Simulation summary

Compound & Space group & Method & Plasma frequency [eV] & Rms Fermi velocity [×10⁵ m/s] & Resistivity times mean free path [×10⁻¹⁶ Ω m²] & Lowest plasma frequency [eV] & Highest plasma frequency [eV] & Resistivity times mean free path along best axis [×10⁻¹⁶ Ω m²] \\
\hline
ScTe$_3$ & Cmcm & r2SCAN+rVV10 & 6.10 & 13.7 & 19.5 & 0.58 & 7.69 & 12.4 \\
ScHf$_3$Fe$_8$ & R3m & r²SCAN & 3.17 & 3.31 & 17.4 & 3.07 & 3.22 & 17.0 \\
TiRh$_4$Ga$_3$ & P4/mmm & r²SCAN & 3.77 & 4.28 & 15.9 & 2.81 & 5.18 & 8.86 \\
IrPt$_3$ & R-3m & r²SCAN & 7.35 & 4.49 & 4.66 & 6.70 & 7.65 & 4.43 \\
Mn5Fe5Si6 & Amm2 & r²SCAN & 3.15 & 2.89 & 17.8 & 2.58 & 3.98 & 10.6 \\
Hf2Ru5B2Sb & P4/mbm & r²SCAN & 2.59 & 3.44 & 28.0 & 1.54 & 3.93 & 13.3 \\
YMgPd$_5$As$_2$ & P4/mmm & r²SCAN & 3.82 & 6.03 & 21.5 & 3.23 & 4.08 & 19.3 \\
Ca$_2$Ag$_3$In$_2$ & C2/m & r²SCAN & 4.33 & 5.86 & 17.1 & 2.93 & 5.59 & 11.1 \\
La$_2$RuPt$_3$Si$_4$ & P-4m2 & r²SCAN & 3.69 & 5.41 & 19.9 & 1.58 & 4.38 & 14.1 \\
NaV2Cl6 & C2/m & r2SCAN+U & 0.37 & 0.76 & 290 & 0.13 & 0.54 & 144 \\
NiCuZn$_2$ & Pmmn & r²SCAN & 6.88 & 7.63 & 8.36 & 5.65 & 7.72 & 6.84 \\
LaNi3Zn2 & P6/mmm & r²SCAN & 4.38 & 4.93 & 13.5 & 3.38 & 5.90 & 8.43 \\
MnIrSi & P-62m & r²SCAN & 3.62 & 5.33 & 21.1 & 2.55 & 5.12 & 10.9 \\
Fe3Al2Si & P63/mmc & r²SCAN & 2.05 & 2.37 & 30.3 & 2.01 & 2.11 & 27.6 \\
La3RuGe2 & Pnma & r²SCAN & 1.71 & 2.30 & 40.4 & 0.85 & 2.55 & 18.6 \\
Rh$_2$Al$_5$ & P6$_3$/mmc & r²SCAN & 2.52 & 6.53 & 51.2 & 2.09 & 2.71 & 45.5 \\
ScCuSi & Pnma & r²SCAN & 2.07 & 2.92 & 35.4 & 1.52 & 2.33 & 29.1 \\
BaMgAg$_2$ & R-3m & r²SCAN & 4.86 & 6.96 & 15.9 & 3.41 & 5.45 & 13.4 \\
Y$_2$Ru$_3$Ga$_4$ & Fmmm & r²SCAN & 3.27 & 3.65 & 18.0 & 2.75 & 3.67 & 15.4 \\
YbZrAs$_2$ & R-3m & r²SCAN & 2.10 & 3.25 & 38.3 & 2.07 & 2.15 & 37.2 \\
Sc7Si2Te2 & Imm2 & r²SCAN & 1.25 & 1.55 & 54.9 & 1.00 & 1.46 & 45.4 \\
RbKCo$_2$Se$_4$ & C2 & r2SCAN+rVV10 & 1.33 & 2.41 & 69.8 & 0.22 & 2.26 & 24.6 \\
Zr$_3$NiPd$_3$As$_4$ & Pm & r²SCAN & 1.11 & 2.88 & 120 & 0.97 & 1.20 & 103 \\
CaNi & Pnma & r²SCAN & 2.85 & 4.28 & 27.2 & 2.46 & 3.36 & 17.6 \\
Pu$_7$O$_{12}$ & R-3 & r2SCAN+U & 0.30 & 0.27 & 167 & 0.27 & 0.33 & 137 \\
Ca2Au3Ga & Pmm2 & r²SCAN & 4.87 & 6.33 & 15.1 & 4.21 & 5.62 & 10.6 \\
PtTi$_6$N$_4$ & Cmcm & r²SCAN & 3.10 & 3.07 & 17.8 & 2.04 & 4.18 & 10.7 \\
Mn$_2$Al & Cmcm & r²SCAN & 4.42 & 3.94 & 11.5 & 3.60 & 4.78 & 10.6 \\
YIrSn & Pnma & r²SCAN & 3.87 & 5.02 & 17.7 & 2.98 & 4.40 & 13.4 \\
BaAgGa$_2$Ge & Imm2 & r²SCAN & 3.91 & 6.91 & 22.9 & 3.21 & 4.55 & 17.4 \\
ScTiIr2 & P4/mmm & r²SCAN & 5.43 & 4.59 & 8.28 & 3.78 & 6.09 & 6.64 \\
SrPd$_5$Ag$_7$ & Imm2 & r²SCAN & 4.19 & 6.14 & 18.7 & 3.82 & 4.57 & 15.3 \\